DFT results

Zr4I4BrCl3 (space group P1) | HSE06+D3(BJ) | energy of formation: -1.56 eV/atom
SrIn₂SnO₆ (space group R3̄) | r2SCAN+rVV10 | energy of formation: -2.15 eV/atom
K₂SiP₂ (space group Ibam) | vdW-DF3-opt1 | energy of formation: -0.54 eV/atom
Hf₁₂Te₃S (space group P1) | DFT-HSE06 | energy of formation: -0.49 eV/atom
SnNi₂Se₃ (space group P3̄m1) | DFT-HSE06 | energy of formation: -0.36 eV/atom
SnGe₄S₄Te (space group R3m) | PET-OMAD-S (machine-learned potential) | energy of formation: -0.26 eV/atom
CaCoSi (space group P4/nmm) | DFT-HSE06 (remark: doubtful: it includes the strain energy of another functional's geometry) | energy of formation: -0.35 eV/atom
Al₅As₃Sb₂ (space group Imm2) | PBEsol+D3 (remark: doubtful: it includes the strain energy of another functional's geometry) | energy of formation: -0.28 eV/atom
Hf₂PtGe₂ (space group C2/m) | BEEF-vdW (remark: doubtful: it includes the strain energy of another functional's geometry) | energy of formation: -0.68 eV/atom
CdHg2Te3 (space group Cmc21) | DFT-PBEsol | energy of formation: -0.21 eV/atom
InSbGeTe₄ (space group R3m), two-dimensional crystal, 1 layer | optPBE-vdW | energy of formation: -0.11 eV/atom
InGeTe (space group R3̄m), two-dimensional crystal, 1 layer | r2SCAN+D3(BJ) | energy of formation: -0.22 eV/atom
SrCu (space group R3̄m) | optB88-vdW (remark: doubtful: it includes the strain energy of another functional's geometry) | energy of formation: -0.17 eV/atom
Ni10Al2SeS3 (space group Amm2) | rev-vdW-DF2 | energy of formation: -0.49 eV/atom
As₄Sb₄TeSe₅ (space group P2/m) | DFT (LDA) (remark: doubtful: it includes the strain energy of another functional's geometry) | energy of formation: -0.11 eV/atom
Zr₈C₂SO (space group C2/m) | DFT (LDA) (remark: doubtful: it includes the strain energy of another functional's geometry) | energy of formation: -1.10 eV/atom
C49 titanium disilicide (space group Cmcm) | DFT-r2SCAN | energy of formation: -0.55 eV/atom; vs measured: TiSi2 (orthorhombic, Fddd): formation enthalpy = -42.9 kcal/mol
SrSnS₂F (space group P4/nmm) | r2SCAN+SOC | energy of formation: -1.98 eV/atom
Ge2Sb2Se5 (space group Cm) | DFT-r2SCAN | energy of formation: -0.19 eV/atom
HfS₂Cl₂ (space group C2/m), two-dimensional crystal, 1 layer | rev-vdW-DF2 | energy of formation: -1.51 eV/atom
Ir2Sn3 (space group C2/c) | r2SCAN+rVV10 (remark: doubtful: it includes the strain energy of another functional's geometry) | energy of formation: -0.24 eV/atom
Zr₂TiNi (space group P4mm) | MACE-MPA-0 (machine-learned potential) | energy of formation: -0.17 eV/atom
plumbous oxide (space group P6₃mc), two-dimensional crystal, 1 layer | rVV10 | energy of formation: -1.10 eV/atom
Ca₃Cu₇Mg₂ (space group R3̄m) | N12 | energy of formation: -0.02 eV/atom
MgAgSn (space group F4̄3m) | DFT-r2SCAN | energy of formation: -0.15 eV/atom
Cs₂KI₃ (space group P3̄m1) | DFT-r2SCAN | energy of formation: -1.87 eV/atom
Mn₂Fe₃Ni₇ (space group F222) | DFT-PBEsol | energy of formation: 0.02 eV/atom
SrCa3AgPd3 (space group Pmm2) | DFT-r2SCAN | energy of formation: -0.54 eV/atom
Sr₂Ba₃CaN₂Sb₂ (space group Fmmm) | DFT-PBEsol | energy of formation: -0.93 eV/atom
Ta₄MoW₃N₄ (space group I4mm) | WC (remark: doubtful: it includes the strain energy of another functional's geometry) | energy of formation: -0.99 eV/atom
Nb₂Cr₆Sn (space group Immm) | DFT-r2SCAN (remark: doubtful: the reference from which the result counts may be unsound) | energy of formation: 0.31 eV/atom
TaCu₂Al (space group P4mm) | DFT-HSE06 (remark: doubtful: it includes the strain energy of another functional's geometry) | energy of formation: -0.13 eV/atom